{"compound": "TmNiO3 perovskite", "space_group": "P21/c", "method": "HSE06", "remark": "4f levels left out", "computed least direct gap [eV]": 1.39}
{"compound": "C17H11ClO2", "space_group": "P21", "method": "HSE06", "computed least direct gap [eV]": 3.18, "computed band gap with spin-orbit coupling [eV]": 3.11}
{"compound": "C8H7BrN2", "space_group": "P21/c", "method": "r2SCAN+rVV10", "computed least direct gap [eV]": 3.10}
{"compound": "K2Sn3Cl8", "space_group": "C2/m", "method": "HSE06", "computed least direct gap [eV]": 3.83, "computed band gap with spin-orbit coupling [eV]": 3.71, "computed least direct gap with spin-orbit coupling [eV]": 3.78}
{"compound": "ScZrV2O6", "space_group": "P1", "method": "HSE06", "computed least direct gap [eV]": 1.80}
{"compound": "C4H8Br2N4", "space_group": "P21/c", "method": "HSE06", "computed least direct gap [eV]": 4.90, "computed band gap with spin-orbit coupling [eV]": 4.75}
{"compound": "Ba2LaCu2TaO8", "space_group": "P4/mmm", "method": "HSE06", "computed least direct gap [eV]": 3.07, "computed band gap with spin-orbit coupling [eV]": 2.63}
{"compound": "Rb2Li2PaSe4", "space_group": "C2/m", "method": "r2SCAN+rVV10", "computed least direct gap [eV]": 0.87, "computed band gap with spin-orbit coupling [eV]": 0.73}
{"compound": "LiSmW2O8", "space_group": "P-1", "method": "HSE06", "remark": "4f levels left out", "computed least direct gap [eV]": 5.09, "computed band gap with spin-orbit coupling [eV]": 4.91, "computed least direct gap with spin-orbit coupling [eV]": 5.03}
{"compound": "Ca4Nb2O9", "space_group": "P21/c", "method": "HSE06", "computed least direct gap [eV]": 4.99, "computed band gap with spin-orbit coupling [eV]": 4.94}
{"compound": "wurtzite CdS", "space_group": "P63mc", "method": "GW (G₀W₀@r2SCAN)", "computed least direct gap [eV]": 2.48, "quasiparticle weight at valence top": 0.77, "quasiparticle weight at conduction bottom": 0.81, "computed band gap with spin-orbit coupling [eV]": 2.47, "computed least direct gap with spin-orbit coupling [eV]": 2.47, "experimental value": "band gap 2.4 eV (295 K), band gap 2.4 eV (greenockite)"}
{"compound": "Gd6SeO12", "space_group": "R-3", "method": "HSE06", "computed least direct gap [eV]": 3.82}
{"compound": "AcMnO2S", "space_group": "Cmcm", "method": "HSE06", "computed least direct gap [eV]": 3.38, "computed band gap with spin-orbit coupling [eV]": 3.25}
{"compound": "LaEuAl3O7", "space_group": "P21", "method": "HSE06", "computed least direct gap [eV]": 2.11}
{"compound": "C4H8CuO6", "space_group": "P-1", "method": "HSE06", "computed least direct gap [eV]": 4.19}
{"compound": "C4H3Br3N2", "space_group": "P-1", "method": "HSE06", "computed least direct gap [eV]": 4.42, "computed band gap with spin-orbit coupling [eV]": 4.41}
{"compound": "BaLaAgTe2Se", "space_group": "Cmcm", "method": "HSE06", "computed least direct gap [eV]": 2.09, "computed band gap with spin-orbit coupling [eV]": 1.44, "computed least direct gap with spin-orbit coupling [eV]": 1.95}
{"compound": "TlCuOsBr6", "space_group": "P312", "method": "HSE06", "computed least direct gap [eV]": 0.65}
{"compound": "NaTl3Cl6", "space_group": "P21/c", "method": "HSE06", "computed least direct gap [eV]": 2.81, "computed band gap with spin-orbit coupling [eV]": 2.75, "computed least direct gap with spin-orbit coupling [eV]": 2.82}
{"compound": "Li3Ce2ScSe6", "space_group": "C2/m", "method": "HSE06", "computed least direct gap [eV]": 2.88}
{"compound": "LiInUCl6", "space_group": "P-31c", "method": "HSE06", "computed least direct gap [eV]": 2.80}
{"compound": "Cs3LaBr6", "space_group": "C2/c", "method": "HSE06", "computed least direct gap [eV]": 5.36, "computed band gap with spin-orbit coupling [eV]": 5.30, "computed least direct gap with spin-orbit coupling [eV]": 5.30}
{"compound": "RbHoP4O12", "space_group": "P21/c", "method": "HSE06", "remark": "4f levels left out", "computed least direct gap [eV]": 7.59}
{"compound": "C8H14CuN4O6", "space_group": "P21", "method": "r2SCAN+rVV10", "computed least direct gap [eV]": 2.30}